| compound | space group | case | theory | remark | result |
|---|---|---|---|---|---|
| YMnRuC2 | I-4m2 | neutral Ru vacancy, 25-atom cell | PBEsol | - | density of states within about 0.4 eV of the Fermi level 0.616 states/eV per atom; spin polarisation near the Fermi level -5.92 %; largest spin moment on one atom 0.569 μB |
| ordered CdAl₀.₂₅Ga₀.₇₅BiTe | R3m | - | SevenNet-0 (machine-learned potential) | - | shear modulus (Hill average) 10.00 GPa; Young's modulus (Hill average) 27.24 GPa; elastic constant C11 46.81 GPa; elastic constant C12 25.72 GPa; elastic constant C13 24.23 GPa; elastic constant C33 53.60 GPa |
| Cd₅MgTe₆ | P2 | substitutional P on the Te site (PTe) (next to 4 Cd), 1/12 substitution | HSE06 | - | calculated widest gap near the Fermi level 1.769 eV; calculated gap between filled and empty levels 0.000 eV |
| ordered Sn₀.₂₅Ge₀.₅Si₀.₂₅SeS | P2 | - | r2SCAN | - | bulk modulus 21 GPa |
| Cs₂GeSe₃ | C2/m | substitutional I on the Se site (ISe) (site 1 of 3), 1/18 substitution | DD-RSH-CAM | - | calculated gap between filled and empty levels 1.696 eV; net spin moment of the cell 1 μB; largest spin moment on one atom 0.151 μB |
| InAu₂Lu₂ | P4/mbm | substitutional Cd on the Au site (CdAu), 1/12 substitution | r2SCAN | - | lattice constant a 7.796 Å; lattice constant c 3.665 Å; mean distance from the doped site to its 9 nearest neighbours 3.030 Å; change in volume per atom 0.799 % |
| Ba3Ga4Si2 | C2/m | Ge substituting for Si, 1 in 6 | PBEsol | - | density of states within about 0.4 eV of the Fermi level 0.505 states/eV per atom |
| FePd₂Ni | P4/mmm | - | LDA | - | net magnetic moment 1.1 μB/atom |
| Zn₂MnN₃(100) | Cmc2₁ | 14.1 Å thick film | r2SCAN | not the ground state | mean distance to the nearest neighbour 1.829 Å; distance between the film's outermost nuclei 12.37 Å; shortest distance between two atoms 1.713 Å |
| Ni₄Sr₄Sb₃AsN₂ | P1 | - | r2SCAN | - | mean distance from Sb to its 3 nearest neighbours 2.544 Å |
| α-AuTi | - | substitutional Li on the Ti site (LiTi), 1/16 substitution | r²SCAN+SOC | - | density of states within about 0.4 eV of the Fermi level 0.659 states/eV per atom |
| ordered Cu₂Al₀.₅In₀.₅S₃ | Cm | - | PBEsol | - | bulk modulus 86 GPa |